At the HSE06 on r2SCAN geometries level, an O atom (bonded to 2 In and 2 Zn; 3.39 Å from the defect) at an O vacancy (charge 0; the missing O was bonded to 2 In and 2 Zn; nearest metals In at 1.5 Å, In at 2.0 Å, Zn at 2.5 Å, Zn at 2.9 Å and Zn at 3.0 Å) in a-In-Zn-O (cation ratio In:Zn = 1:3) (remark: such values missed their lab check; a learned potential made the glass; includes a lasting rearrangement of the glass) shows a nuclear quadrupole coupling constant C_Q of ¹⁷O of 4.58 MHz.
According to PBEsol ΔSCF on HSE06 geometries, an O atom (bonded to 2 Al at 1.85 to 2.01 Å and 2 In at 2.24 to 2.37 Å; 1.9 Å from the defect's centre; 0.4 Å into the amorphous Al2O3 from the interface) at an O vacancy (charge +2; 0.1 Å into the amorphous Al2O3 from the interface) in a stack of In2O3(001) (bixbyite, Ia-3) with an amorphous Al2O3 overlayer (remark: atoms' shifts narrowly missed their lab check; one small model of the interface; includes a wider rearrangement of the stack; includes this model's interface dipole) has a core-level O 1s binding-energy shift (relative to the mean line inside the bixbyite In2O3 without the defect) of 1.73 eV, an initial-state part of the O 1s shift (relative to the mean line inside the bixbyite In2O3 without the defect) of 1.27 eV and a final-state (screening) part of the O 1s shift (relative to the mean line inside the bixbyite In2O3 without the defect) of 0.46 eV.
According to DFT-HSE06, a defect pair of Ga substituting for Ge and Si substituting for Ge in rutile GeO2 in P4_2/mnm, no. 136 (energetically preferred configuration in each charge state) (remark: the supercell may bias an open shell's anisotropy; not checked against measurements) has an ε(+1/0) − E_VBM at ΔV/V = -1.5% (hydrostatic) of 0.000 eV, an ε(+1/0) − E_VBM at ΔV/V = +1.5% (hydrostatic) of 0.070 eV, a (+1/0) charge transition level above the VBM at +2% biaxial strain in the (001) plane of 0.102 eV, a defect level E(+1/0) − E_v, uniaxially stressed along [100] to -1% strain of 0.034 eV and a defect level E(+1/0) − E_v, uniaxially stressed along [100] to +1% strain of 0.049 eV.
According to ωB97M-V//r2SCAN+rVV10, the ligand transfer F* + SiCl4 → Cl* + SiFCl3, which hands Cl to a top Al atom (originally bonded to 5 F) on α-AlF3(01-12) at its fivefold site (1.92 nm² cell) (remark: not checked against measurements) has a lowest bound-state energy found, referenced to the separated reactants of -1.36 eV.
At the LC-ωPBE-D3(BJ)/SMD//B3LYP-D4 level, the aqueous cleavage of the Si-H bond of Si(OSiH3)(SiH3)2-H (a cluster model of silicon's native oxide) by water (helped by H3PO4) (3 further explicit waters, etchant at 1 mol/L, associative path) (remark: this method missed its lab check) shows a Δ‡G at 25 °C (greatest increase from the reactants or any preceding local minimum) of 97.8 kJ mol⁻¹ and a log10 of the Eyring rate constant per bond (s⁻¹) at 25 °C and 1 M etchant of -4.3.
According to ωB97X-D3(BJ), gaseous BMe3(OMe2)⁺ (doublet, cation of: (dimethyl ether)trimethylboron) has a stockholder (Hirshfeld) charge on B of 0.20 e, a least positive Hirshfeld charge on one methyl ligand of 0.01 e, a highest signed partial charge on one Me ligand (Hirshfeld partitioning) of 0.23 e, a dimethyl ether ligand Hirshfeld charge of 0.57 e, an unpaired spin population on boron from Hirshfeld analysis of 0.12 and a min. Hirshfeld spin on one Me ligand of 0.06.
According to DFT-r2SCAN, a defect pair of As substituting for Te and P substituting for Te in CdTe (charge +1, Cs symmetry, atom: the defect's P, with 1 As and 3 Cd as neighbours) has an on-site force constant along the stiffest axis (all other atoms fixed) of 11.6 eV/Å², a self-force constant along the middle principal axis with the rest of the lattice frozen of 8.23 eV/Å² and a lowest eigenvalue of the single-atom Hessian (all other atoms frozen) of 5.72 eV/Å².
According to a mean-field microkinetic model on optB88-vdW//rev-vdW-DF2 (worse than guessing on published processes), AB-type thermal Ru ALD on Ru(10-15) (A = Ru(EtPh)(chd), B = CH3OH) (doses: 10 Pa for 2 s then 100 Pa for 10 s, with 5 s purges, PhEt: ethylbenzene, chd: 1,3-cyclohexadiene) (remark: this model missed its lab check; every site acts as a step edge in the model; the precursor already loosens a ligand as it lands; the model has no sink for the precursor's carbon, so any that stays limits growth; self-limited growth, with solid C favoured; not yet steady; growth that counts as self-limited may still rise with the dose) has a net Ru loading per cycle at T = 300 °C of 3.9 atoms/nm².
At the r2SCAN+rVV10 level, an interstitial H atom close to the interface of amorphous HfO2 with single-layer WS2 (5.6 Å into the amorphous HfO2 from interface 2, bonded to 1 O at charge +1, bonded to 3 Hf at charge -1, Fermi level at the VBM of monolayer WS2, against H2 molecules) (remark: one site in one model; not checked against measurements) shows an E_form(q = -1) of 2.72 eV.
According to r2SCAN+rVV10//rev-vdW-DF2, CH3CH2I* → C2H5* + I* on Cp-precovered Rh(111) (1.9 Cp/nm²) (slab cell with a surface area of 1.57 nm²) (remark: the same calculation in rev-vdW-DF2 missed its lab check on clean surfaces' barriers; the slab's lower magnetic state isn't used; the clean surface's cell may differ in width) has a coverage-induced shift of the transition-state energy from its clean-surface value, both relative to the gas phase of 0.21 eV.
At the PBEsol on r2SCAN geometries level, Ca diffusion by exchange with a vacancy in HfN in Fm-3m, no. 225 (occupying the Hf lattice site, associated with a missing Hf atom) (remark: the same calculation in r2SCAN missed its lab check) shows a Q at fixed vacancy concentration of 4.89 eV.
According to r2SCAN with HSE06 band edges + a polaron self-interaction correction, Li substituting for Zr in ZrSiO4 in I4_1/amd, no. 141 (remark: an unsure finite-size correction; a charge may not be stable; such peaks were too low in GaN) has a luminescence peak if a centre of charge -2 captures an electron radiatively of 3.20 eV.